monoclinic SnVF<sub>4</sub> (#12) / r²SCAN+U+rVV10 (remark: the magnetic order is undecided) / magnetic moment per atom: 0.38 μ_B/atom